The band of the C-C stretch of CH3 bonded to C (mixed with the C-C stretch of CH2 bonded to C and Si; one mode per cell) at the reacting site after the step O-H* + Si(nPr)Cl3 → O-Si(nPr)Cl2* + HCl on amorphous SiO2 with 4.1 OH per nm² (1.5 nm² cell) was studied in DFT (PBEsol) (remark: such values missed their lab check in r2SCAN+rVV10; one small patch, and a learned potential made the glass; the product may have lower forms), where its wave number (harmonic) equals 1033 cm-1.
The band of the rock of NH2 bonded to Hf and Si (mixed with the twist of NH2 bonded to Hf and Si; one mode per cell) at the reacting site before the step N-HfCl3* + N2H4 → N-HfCl2(NHNH2)* + HCl (earlier: HfCl4 binds at N-H and loses Cl as HCl) on β-Si3N4(0001) (NH2: 6.0 nm⁻², NH: 6.0 nm⁻²) (1.5 nm² supercell) was studied in r2SCAN+rVV10 (remark: such values missed their lab check in r2SCAN+rVV10; less sure, as it couples to atoms that were held), where its wave number (harmonic) equals 851 cm-1.
Within DFT (PBEsol), the band of the bend of OH bonded to two Hf (the 2nd highest in wavenumber of 3 such; one mode per cell) at the reacting site after the step O-H* + HfBr4 → O-HfBr3* + HBr on hydroxylated monoclinic HfO2(-111), with 2.3 terminal OH and 2.3 bridging OH per nm² (1.3 nm² cell) (remark: such values missed their lab check in r2SCAN+rVV10; the product may have lower forms) is found to have a wave number (harmonic) of 1031 cm-1.
Within RPBE at r2SCAN's lattice, the complex formed by Si on the Hf site and substitutional P on the Si site in hafnium orthosilicate (HfSiO4) (I4_1/amd, no. 141) (charge -1, C1 symmetry, local vibrational mode: the only one, mainly a stretch of O-P) (remark: its lab check passed, but had no case like this; may lie within the host's longitudinal optical band) is found to have a wave number within the harmonic approximation of 1149 cm-1.
The band of the antisymmetric P-H stretch of PH2 bonded to Si (one mode per cell) at the reacting site after the step PH3(g) → PH2* + H* (at the two atoms of one dimer (bare Si and bare Si)) on clean 2×1-reconstructed Si0.75Ge0.25(001) surface (2.4 nm² supercell) was studied in r2SCAN+rVV10 (remark: the product may have lower forms), where its wave number (harmonic) equals 2356 cm-1, its band position with Morse anharmonic correction equals 2263 cm-1 and its ω_harm (D in place of H) equals 1693 cm-1.
Within r2SCAN+rVV10, the band of the rock of CH3 bonded to Ga (mixed with the Ga-O stretch of OH bonded to Ga; the lower in wavenumber of 2 such; 2 modes per cell) at the reacting site before the step O-GaMe2* + H2O → O-GaMe(OH)* + CH4 (earlier: GaMe3 binds at O-H and loses Me as CH4) on amorphous InGaZnO4 with a surface OH density of 6.9 nm⁻² (1.2 nm² supercell) (remark: such values missed their lab check in r2SCAN+rVV10; one small patch, and a learned potential made the glass) is found to have an intensity-weighted average harmonic wavenumber of 694 cm-1 and an ω_harm (D in place of H) of 529 cm-1.
Within rev-vdW-DF2, the band of the antisymmetric Si-C stretch of CH3 bonded to Si (mixed with the rock of CH3 bonded to Si; one mode per cell) at the reacting site after the step SiMe3(NMe2) → SiMe3* + NMe2* on clean p(2×2)-reconstructed Ge(100) surface with asymmetric dimers (1.3 nm² supercell) (remark: the product may have lower forms) is found to have a wave number (harmonic) of 683 cm-1.
Within rev-vdW-DF2, the band of the bend of CH bonded to two C and Si (mixed with the C-C stretch of CH bonded to two C; the 2nd highest in wavenumber of 3 such; one mode per cell) at the reacting site after the step Si-H* + CoCp2 → Si-C5H5* + CoH(C5H5) on H-terminated Si(100)-(2×1) (one H per dimer atom) (1.2 nm² supercell) (remark: the product may have lower forms) is found to have a wave number (harmonic) of 978 cm-1.
Within DFT (PBEsol), the band of the C-C stretch of CH bonded to two C (mixed with the bend of CH bonded to two C; the 3rd highest in wavenumber of 4 such; one mode per cell) at the reacting site after the step RuCp2 → Ru(C5H5)* + C5H5* on bare Al(111) surface (1.1 nm² supercell) (remark: such values missed their lab check in r2SCAN+rVV10; the product may have lower forms) is found to have a wave number (harmonic) of 1113 cm-1.
The band of the bend of OH bonded to Hf and Zr (mixed with the Hf-O stretch of OH bonded to Hf and Zr; the lower in wavenumber of 2 such; one mode per cell) at the reacting site after the step O-H* + HfCl4 → O-HfCl3* + HCl on hydroxylated (-111) surface of monoclinic ZrO2 with 4.5 bridging OH groups per nm² (1.3 nm² supercell) was studied in DFT (PBEsol) (remark: such values missed their lab check in r2SCAN+rVV10; the product may have lower forms), where its wave number (harmonic) equals 464 cm-1.
The complex formed by Si on the C site and substitutional Mg on the Si site in 4H-carborundum (4H polytype, charge +3, Cs symmetry, local vibrational mode: the highest of 4, mainly a stretch of C-Si, in a phonon gap) was studied in PBEsol at r2SCAN's lattice (remark: its lab check passed, but had no case like this), where its wave number within the harmonic approximation equals 688 cm-1.
Within HSE06 at r2SCAN's lattice, Cu on Zn's site next to Si on Zn's site in wurtzite ZnO (P63mc) (charge +2, C1 symmetry, local vibrational mode: the 2nd highest of 4) (remark: its lab check passed, but had no case like this) is found to have a wave number within the harmonic approximation of 835 cm-1.